Simulation summary

rev-vdW-DF2 run on pseudomorphic V film on Ta(100) (remark: the same calculation in r2SCAN+rVV10 missed its lab check on wetting; the program warned about an electronic state) finished: per-atom atomization energy of the first adsorbed monolayer, to free atoms and the bare substrate = 5.52 eV
PBEsol run on pseudomorphic V on bare Ta-terminated theta-TaN(0001) (remark: the same calculation in r2SCAN+rVV10 missed its lab check on wetting; the program warned about an electronic state; a layer relaxed to another structure in this method) finished: per-atom atomization energy of the first adsorbed monolayer, to free atoms and the bare substrate = 5.72 eV
PBEsol run on pseudomorphic V film on Ru(0001) (remark: the same calculation in r2SCAN+rVV10 missed its lab check on wetting; the program warned about an electronic state) finished: per-atom atomization energy of the first adsorbed monolayer, to free atoms and the bare substrate = 5.89 eV
rev-vdW-DF2 run on pseudomorphic Pt film on Nb(100) (remark: the same calculation in r2SCAN+rVV10 missed its lab check on wetting; the program warned about an electronic state) finished: per-atom atomization energy of the first adsorbed monolayer, to free atoms and the bare substrate = 7.46 eV
RPBE run on pseudomorphic Pd film on Mg(0001) (remark: the same calculation in r2SCAN+rVV10 missed its lab check on wetting) finished: per-atom atomization energy of the first adsorbed monolayer, to free atoms and the bare substrate = 3.44 eV, first-monolayer subsurface energy relative to the surface overlayer, per atom (negative if burial is favoured) = -0.70 eV
rev-vdW-DF2 run on pseudomorphic V on Pt(100) (remark: the same calculation in r2SCAN+rVV10 missed its lab check on wetting; the program warned about an electronic state) finished: per-atom atomization energy of the first adsorbed monolayer, to free atoms and the bare substrate = 5.65 eV
PBEsol run on pseudomorphic Pt overlayer on bare TiN(111)-Ti (remark: the same calculation in r2SCAN+rVV10 missed its lab check on wetting; the program warned about an electronic state; the slab's magnetism may be an artefact) finished: per-atom atomization energy of the first adsorbed monolayer, to free atoms and the bare substrate = 7.68 eV
RPBE run on pseudomorphic Pd film on V(110) (remark: the same calculation in r2SCAN+rVV10 missed its lab check on wetting) finished: per-atom atomization energy of the first adsorbed monolayer, to free atoms and the bare substrate = 4.00 eV, first-monolayer subsurface energy relative to the surface overlayer, per atom (negative if burial is favoured) = 0.92 eV
r2SCAN+rVV10 run on pseudomorphic Pd on Cu(100) (remark: this method missed its lab check on wetting) finished: per-atom atomization energy of the first adsorbed monolayer, to free atoms and the bare substrate = 4.48 eV, first-monolayer subsurface energy relative to the surface overlayer, per atom (negative if burial is favoured) = 0.05 eV
rev-vdW-DF2 run on pseudomorphic Nb on Au(111) (remark: the same calculation in r2SCAN+rVV10 missed its lab check on wetting; the program warned about an electronic state) finished: per-atom atomization energy of the first adsorbed monolayer, to free atoms and the bare substrate = 6.54 eV
r2SCAN+rVV10 in VASP run on pseudomorphic Ta film on Ir(111) (remark: this method missed its lab check on wetting) finished: per-atom atomization energy of the first adsorbed monolayer, to free atoms and the bare substrate = 8.31 eV, first-monolayer subsurface energy relative to the surface overlayer, per atom (negative if burial is favoured) = -1.04 eV
rev-vdW-DF2 run on pseudomorphic Ni film on Ag(110) (remark: the same calculation in r2SCAN+rVV10 missed its lab check on wetting; the program warned about an electronic state) finished: per-atom atomization energy of the first adsorbed monolayer, to free atoms and the bare substrate = 3.72 eV